crystal, system, method, remark, relative enthalpy ΔH at 298 K (isolated reactants taken as zero) [kJ mol⁻¹]
intermediate of the gas-phase silylation Pt(CH3)2(cod) + Si2H6 → Pt(SiH3)(CH3)(cod) + SiH3CH3, "singlet, whose only reacting bonds are the old Pt-C and the new Pt-Si; cod: 1,5-cyclooctadiene", r2SCAN-D4//ωB97X-D3(BJ), not checked against measurements, -27.8